{"compound": "Nb_4 cluster on the clean GaN(101̄0) surface", "system": "putative global minimum, unreacted with the surface", "method": "r²SCAN+rVV10", "remark": "this method missed its lab check; rests on an intact structure that is metastable against reacting with the surface; the flat form isn't level", "E_2 + E_2 − E_N (adsorbed clusters, N the total number of atoms) [eV]": 2.01}